Computed values

rearranged fluorinated m-HfO2(-111) with surface F, after HF adsorption to a coverage of 3.1 nm⁻², 1.31 nm² cell by r2SCAN+rVV10 (remark: a rebuilt layer, which a real surface needn't reach; from a provisional projection) → initial mean ICOHP of the O–Hf back bonds that survive modification, for surface O that ends up lifted and bonded to 2 added H -6.05 eV, mean post-modification ICOHP of the unbroken back bonds to hafnium for a lifted surface oxygen atom bonded to 2 of the added hydrogen atoms -3.83 eV